| Compound | Space group | Method | DFT-PBE0 energy gap Eg [eV] |
|---|---|---|---|
| Sr2HfO4 | P42/ncm | PBE0 | 6.17 |